Simulation summary

[DFT-PBEsol] tetragonal CaSrZnN2 (space group #107): electron band mass = 0.35 m0